Computed values

the gas-phase dissociation Mg(SMe)2⁺ → Mg(SMe)⁺ + SMe; ωB97M-V//ωB97X-D3(BJ) (remark: not checked against measurements); dissociation energy D_0 1.71 eV
GeCl2(OH)2⁻(g) → GeCl2(OH)(g) + OH⁻(g); ωB97M-V//ωB97X-D3(BJ) (remark: not checked against measurements); dissociation energy D_0 3.87 eV
gas-phase dissociation SnEtCl⁻ → SnCl + C2H5⁻; ωB97M-V//ωB97X-D3(BJ) (remark: not checked against measurements); dissociation energy D_0 3.63 eV
the gas-phase dissociation RuOBr⁺ → RuO + Br⁺; ωB97M-V//ωB97X-D3(BJ) (remark: not checked against measurements; a ground state's spin is unsure); dissociation energy D_0 5.77 eV
gas-phase dissociation Ta(SiCl3)Cl4⁺ (rearranged) → Ta(SiCl3)Cl3⁺ (rearranged) + Cl; ωB97M-V//ωB97X-D3(BJ) (remark: not checked against measurements); dissociation energy D_0 2.90 eV
AuBr⁺ → Au⁺ + Br in the gas phase; ωB97M-V//ωB97X-D3(BJ) (remark: not checked against measurements; includes a large, rough spin-orbit shift); dissociation energy D_0 1.79 eV
reaction PtI2⁺(g) → PtI(g) + I⁺(g); ωB97M-V//ωB97X-D3(BJ) (remark: not checked against measurements; unsure, as CCSD(T) disagrees; includes a large, rough spin-orbit shift; the ion may have a lower form); dissociation energy D_0 3.20 eV
gas-phase fragmentation [TaF5(CO)]⁺ (rearranged structure) → F⁺ + TaF4(CO); ωB97M-V//ωB97X-D3(BJ) (remark: not checked against measurements); dissociation energy D_0 11.89 eV